Computed values

Crystal, System, Theory, Remark, Ionisation energy (face near the dopants) [eV], Ionisation energy (far face) [eV]
a free-standing (101) film of 6 cation layers cut from anatase (I41/amd) TiO2, "2×1 cell, bare, doped with 1 La for Ti and 1 interstitial H per 39 Å² cell, dopants in the outermost cation layer", one-shot HSE06 on r²SCAN+rVV10 orbitals and geometries, not checked against measurements; the k-mesh can miss a band edge, 6.08, 8.38